When the reaction SiF* → F* + Si* on Si-terminated TaSi2(10-12) is calculated with harmonic transition-state theory on rev-vdW-DF2 (remark: this method missed its lab check on barriers; the surface itself rearranges; the barrier may be too low, as DFT didn't follow the whole path; a much lower path may exist), the log10 of the forward rate constant in s⁻¹ at 200 °C is 0.4, the log10 of the forward rate constant in s⁻¹ at 300 °C is 2.6, the log10 of the forward rate constant in s⁻¹ at 400 °C is 4.1 and the log10 of the reverse rate constant in s⁻¹ at 300 °C, per site at unit coverages is 4.5.
We ran PBEsol on the Σ53 (6-41)[11-2] symmetric tilt grain boundary in bcc Ta (remark: the same calculation in r2SCAN missed its lab check; may depend on the cell's size) and found that its grain-boundary energy, γGB is 1.514 J/m2.
When the reaction BH3 → BH2* + H* (dissociative adsorption) on adsorbate-free TiN(100) (1.16 nm² cell) is calculated with r2SCAN+rVV10 (remark: not checked against measurements), the reactant adsorption energy (negative if bound) is -2.53 eV and the reaction energy from separated reactants to product is -1.39 eV.
We ran ωB97M-V/C-PCM//B3LYP-D4 on the aqueous cleavage of the Si-N bond of Si(NH2)2(OH)-NH2 (a cluster model of silicon nitride) by water (3 further explicit waters, in pure water, associative path) (remark: this method missed its lab check; ωB97M-V's Si-N barriers are far below those from measured etch rates) and found that its free energy of activation ΔG_act (25 °C, max. rise from reactants or any prior minimum) is 70.1 kJ/mol and its log10 of the pseudo-first-order Eyring rate constant per bond in s⁻¹ at 25 °C in pure water is 0.5.
We ran HSE06 on (N_O + H) near the a-SiO2/a-InGaZnO4 interface (model 2) (1.8 Å into the amorphous SiO2 from interface 1) (remark: one site in one model; not checked against measurements) and found that its Eb(H) referenced to H interstitial 5.0 Å inside a-SiO2, bound > 0, EF = midgap of a-InGaZnO4 is 1.73 eV and its Eb(H) referenced to H interstitial 5.0 Å inside a-SiO2, bound > 0, EF = EC of a-InGaZnO4 is 3.04 eV.
When V_O defect in the interface region of a-Al2O3 on a-InGaZnO4 (5.1 Å into the amorphous InGaZnO4 from interface 1, at a site bonded to 2 Ga + 2 Zn, Fermi level at the VBM of amorphous InGaZnO4, against O2 molecules) is calculated with r²SCAN (remark: one site in one model; not checked against measurements), the formation energy of the defect with charge q = 0 is 4.20 eV.
When the reaction Ga* + 3 HCl(g) + 2 CO(g) → Ga vacancy holding 3 H + GaCl3(CO)2(g) at a top Ga atom (originally bonded to 3 O) on clean β-Ga2O3(010) (1.37 nm² cell) is calculated with ωB97M-V//r2SCAN+rVV10 (remark: not checked against measurements; the surface is metastable, as it has a lower form), the overall ΔE per removed atom is -4.35 eV.
When a C atom (bonded to 3 H and Si; one of 3 alike) of intact adsorbed SiMe3(OEt) on bare Ru(0001) slab (coverage 0.99 per nm²) is calculated with PBEsol ΔSCF on r2SCAN+rVV10 geometries (remark: not checked against measurements; at best metastable, as a reacted form is lower; the hole is probably overscreened in this small cell; a charge-transfer final state, so the main line may lie higher), the core-level C 1s binding-energy shift (relative to C bonded to 3 H and Si in gaseous SiMe3(OEt), after adding the adsorbate-free surface's work function) is 0.36 eV.
When an isolated slab with 6 metal-atom layers built from bulk ferroelectric Pca21 Hf0.5Zr0.5O2 in the (001) orientation (polar axis c, Hf and Zr in alternate planes, with 1 × (3 O replaced by 2 N) on each face per 26 Å² cell, faces named by its polarization as cut) is calculated with r2SCAN+rVV10 (remark: not checked against measurements; the film left that phase as it relaxed, and what it became depends on the search), the average cation Bader charge in cation layer 1 (counted from the positive polar surface) is 2.45 e, the average cation Bader charge in cation layer 2 (counted from the positive polar surface) is 2.57 e, the average cation Bader charge in cation layer 3 (counted from the positive polar surface) is 2.66 e, the average cation Bader charge in cation layer 4 (counted from the positive polar surface) is 2.66 e, the average cation Bader charge in cation layer 5 (counted from the positive polar surface) is 2.57 e and the average cation Bader charge in cation layer 6 (counted from the positive polar surface) is 2.45 e.
We ran PBEsol on the densely packed step exposing a triangular microfacet (step B) on the (111) facet of CoSi2 (fluorite structure, unreconstructed, terrace ending in a whole Si-Co-Si layer, one layer high, from the vicinal (331) surface with terraces 7.6 Å wide, lowest-energy edge termination in PBEsol at midway chemical potentials, whose least coordinated atom is Co with 6 neighbours, stoichiometric) and found that its step relaxation energy per period (unrelaxed minus relaxed) is 27 meV, its total coordination deficit per step period relative to the terraces (r_cut = 2.76 Å) is 1.33, its repeat distance along the step is 3.76 Å and its h_step is 3.07 Å.
We ran ωB97M(2) with measured sublimation enthalpies and rev-vdW-DF2's formation energy of the solid on the reaction Ti(N(CH3)2)2Cl2(g) + 15/4 [AlH(CH3)2]2(g) → Al3Ti(s) + 2 Al(N(CH3)2)(CH3)2(g) + 2 Al(CH3)2Cl(g) + 1/2 AlH2(CH3)(g) + 13/2 CH4(g) (remark: the same calculation in ωB97M-V missed its lab check) and found that its ΔH_298K for the reaction is -2.56 eV.
We ran LAK on r2SCAN geometries on an O atom (bonded to 2 In and 2 Ga; 3.47 Å from the defect) at interstitial H (charge -1; as H on metal; nearest metals In at 1.8 Å, In at 2.1 Å, Ga at 3.3 Å, Zn at 3.4 Å and In at 3.6 Å) in amorphous indium gallium zinc oxide with an atomic ratio of In:Ga:Zn = 2:2:1 (remark: such values missed their lab check; a learned potential made the glass; usually not the lowest form at this charge; the sign means little, as η is near 1) and found that its ¹⁷O quadrupole coupling C_Q (eQV_zz/h) is -2.37 MHz.
We ran PBEsol on wurtzite-type AlN with magnesium substituted on 33.3% and tantalum on 16.7% of the cation sites (stress-free, one quasi-random Al24Mg16Ta8N48 cell) and found that its piezoelectrically stiffened longitudinal sound velocity along the c axis is 6.54 km s⁻¹.
When an isolated neutral He–Ne atom pair (lowest electronic state found, relative to the separate atoms) is calculated with scalar-relativistic ωB97M-V (remark: the same calculation in r2SCAN missed its lab check on noble gases' repulsion below 80 eV), the interaction energy at a separation of 1.2 Å is 4.469 eV, the interaction energy at a separation of 1.3 Å is 2.915 eV, the interaction energy at a separation of 1.4 Å is 1.891 eV, the interaction energy at a separation of 1.5 Å is 1.220 eV, the interaction energy at a separation of 1.6 Å is 0.782 eV and the interaction energy at a separation of 1.8 Å is 0.315 eV.
We ran HSE06 ΔSCF on r2SCAN geometries on a Li interstitial in zinc blende GaAs (charge +1, atom: Ga with 4 As at 2.44 to 2.50 Å and 1 Li at 2.89 Å, 2.9 Å from the defect) (remark: such values missed their lab check, which had only other elements; one k-point can split like atoms by about 0.3 eV) and found that its binding-energy shift of the Ga 2p photoemission peak from its position in the defect-free material is 0.33 eV.
When butanethiol adsorbed on θ-TaN(0001), with a full layer of NH in the places of the next N (0.89 nm² cell, gas at 10 Pa) is calculated with transition-state theory on r2SCAN+rVV10 (remark: not checked against measurements; a structure isn't fully relaxed), the log10(θ) at adsorption-desorption equilibrium for the intact molecule, 250 °C, reactions ignored is -7.8.
When Hf0.5Zr0.5O2 in the polar orthorhombic Pca2_1 phase ((001) film at -1% biaxial strain, one quasi-random Hf16Zr16O64 cell, uniform polarization reversal with oxygen crossing the cation planes, through Pbcm) is calculated with r2SCAN+rVV10, the average relative displacement of anions and cations on polarization reversal is 0.683 Å and the effective charge per anion over the polarization reversal path is -2.00 e.
We ran r2SCAN + spin-orbit coupling + Boltzmann transport with a constant mean free path on Cd7Sc [Cmcm] (r2SCAN structure, axes a < c < b) (remark: the same calculation in r2SCAN missed its lab check; the mean Hall coefficient's sign depends on the scattering that is assumed) and found that its weak-field ordinary Hall coefficient at 295 K with the magnetic field along the a axis is 0.709 ×10⁻¹⁰ m³/C, its ordinary low-field Hall coefficient RH for B ∥ b at 295 K (negative for electrons) is -0.600 ×10⁻¹⁰ m³/C, its weak-field ordinary Hall constant at 295 K for a c-axis field (positive if hole-like) is 0.996 ×10⁻¹⁰ m³/C and its ordinary Hall coefficient R0 in the weak-field limit at 295 K, averaged over directions (negative for electron-like carriers) is 0.368 ×10⁻¹⁰ m³/C.
When the reaction SiBrI2* → SiBrI* + I* on Si-terminated C54-TiSi2(111) is calculated with r2SCAN+rVV10//rev-vdW-DF2 (remark: not checked against measurements), the reaction energy E_rxn, non-interacting separate adsorbates is -0.21 eV.
We ran HSE06 on r2SCAN geometries on an O atom (bonded to 2 In, 1 Ga and 1 Zn; 3.97 Å from the defect) at interstitial H (charge -1; as a hydroxyl; nearest metals In at 2.6 Å, In at 2.6 Å, In at 3.2 Å, Ga at 3.3 Å and Zn at 3.7 Å) in amorphous In-Ga-Zn oxide (In:Ga:Zn = 3:1:1) (remark: such values missed their lab check; a learned potential made the glass; metals trap two of the electrons, and in HSE06 such forms are almost never as stable as charge +1; the sign means little, as η is near 1) and found that its ¹⁷O quadrupole coupling C_Q (eQV_zz/h) is -2.02 MHz.
We ran r2SCAN-D4//ωB97X-D3(BJ) on gaseous Mo(SiH3O)2F2 and found that its ES − ET is 39.1 kJ/mol.
We ran r2SCAN+rVV10//rev-vdW-DF2 on HCOOH* → HCOO* + H* on Mo(110) already carrying 10.7 × 10¹⁴ O adatoms/cm² (1.12 nm² cell) (remark: the same calculation in rev-vdW-DF2 missed its lab check on clean surfaces' barriers; the layer has a lower arrangement that the search missed; counts from the reactant's rearranged layer; the top may be too high, as its layer is in a higher form than the reactant's; any barrier to entering the layer is left out) and found that its energy of the activated complex relative to the reactant in the gas phase is -0.27 eV.
When w-BeO:Mg with Mg at 8.33% of cation sites (stress-free, one quasi-random Be44Mg4O48 cell) is calculated with r2SCAN+rVV10, the cell volume per cation is 14.35 Å^3, the ratio of lattice constants c/a is 1.610 and the mean internal coordinate u is 0.3799.
We ran HSE06 on r2SCAN+rVV10 geometries on vacancy-compensated Gd-doped Pca2₁ ZrO2, Gd on 6.25% of cation sites and vacancies on 1.56% of O sites ((111) film at +2% biaxial strain, one quasi-random Zr30Gd2O63 cell, uniform polarization reversal through the tetragonal structure) (remark: not checked against measurements; the tetragonal structure is distorted) and found that its polarization switching barrier is 14.2 meV per formula unit.